{"formula": "ScAl", "sg": "Pm-3m", "case": "O migration by the interstitial mechanism, at the highest saddle for diffusion in three dimensions, O next to 1 Al and 2 Sc", "xc": "r²SCAN", "remark": "rough, from a coarse k-mesh", "V_rel [Å^3]": 13.1}